First-principles data

revTPSS gives V3N [P6_322] a N(E) within ~0.2 eV of EF of 1.129 states/eV per atom.